Formula & Case & Functional & Remark & Result \\
\hline
the reaction Ir(C2H4)2(Cp)* → Ir(cyclo[CCHCHCHCH])(C2H4)2* + H* on Ir(100) & - & RPBE//rev-vdW-DF2 & - & barrier height from the adsorbed reactant to the transition state 0.74 eV; transition-state energy relative to the gas-phase reactant 0.83 eV \\
the reaction HCOOH* → HCO* + OH* on Ru(0001) precovered with 5.9 Cl per nm² & 1.02 nm² cell & rev-vdW-DF2 & this method missed its lab check on clean surfaces' barriers; the barrier may be too high, as the path starts above the reactants' lowest state & barrier height from the adsorbed reactant to the transition state 0.90 eV; Ea of the reverse step, with the products adsorbed apart as the reference 0.79 eV; change in apparent activation energy relative to the clean surface, both measured from the gas phase 0.64 eV \\